Calculated properties

compound  system  functional  Si-C distance (bond that the reaction forms) [Å]  Si-C Mayer bond order (bond that the reaction forms)
intermediate of the gas-phase ligand exchange Pt(CH2CHCH2)2 + SiH3N(CH3)2 → Pt(CH2CHCH2)(N(CH3)2) + SiH3CH2CHCH2  singlet, with both the old and the new bonds  ωB97X-D3(BJ)  1.91  0.97